DFT results

Calculations on the bond scission of adsorbed CH2CH that gives CH2* and CH* on the Al-terminated (100) surface of RuAl with harmonic transition-state theory on optB88-vdW//rev-vdW-DF2 (remark: the same calculation in rev-vdW-DF2 missed its lab check on barriers) yield a log10 of the forward rate constant in s⁻¹ at 200 °C of -8.4, a log10 of the forward rate constant in s⁻¹ at 300 °C of -4.8, a log10 of the forward rate constant in s⁻¹ at 400 °C of -2.4 and a log10 of the reverse rate coefficient in s⁻¹ per surface site at 300 °C, for unit coverages of the reacting species of 1.5.

Calculations on an In atom (neighbours O at 2.05, 2.09, 2.36 and 2.43 Å; H at 1.69 Å; nearest metal Ga at 3.12 Å; 1.69 Å from the defect) at an O vacancy holding two H (charge 0; as two H on metals; the missing O was bonded to 2 In and 1 Ga; nearest metals In at 2.0 Å, Ga at 2.0 Å, In at 2.9 Å, Ga at 3.6 Å and Ga at 3.9 Å) in amorphous form of InGaZnO4 with LAK ΔSCF on r2SCAN geometries (remark: not checked against measurements; a learned potential made the glass; includes a lasting rearrangement of the glass) yield an In 3d core-level shift (CLS) from the mean In binding energy in the pristine film of -0.21 eV.

Calculations on gaseous BF3(NCMe) (name: (acetonitrile)trifluoroboron) with ωB97M-V//ωB97X-D3(BJ) yield a C(2p) character of the attached electron's orbital at the anion's equilibrium geometry of 38 %, a N(2p) character of the attached electron's orbital at the anion's equilibrium geometry of 33 %, a C(2s) character of the attached electron's orbital at the anion's equilibrium geometry of 11 %, a H(1s) character of the attached electron's orbital at the anion's equilibrium geometry of 5 %, an excess-electron orbital weight outside the occupied free-atom shells (relaxed anion) of 9 % and a root-mean-square orbital radius r_rms of the excess electron (relaxed anion) of 1.7 Å.

With a collision-limit estimate on ωB97M(2)//PBE0-D3(BJ), we obtain for the gas-phase reaction SiH3(OSiMe3) → SiH3 + OSiMe3 (remark: not checked against measurements) a common logarithm of an upper bound on the high-pressure-limit rate constant in s⁻¹ at 200 °C of -41.0, a common logarithm of an upper bound on the high-pressure-limit rate constant in s⁻¹ at 300 °C of -30.5 and a common logarithm of an upper bound on the high-pressure-limit rate constant in s⁻¹ at 400 °C of -23.2.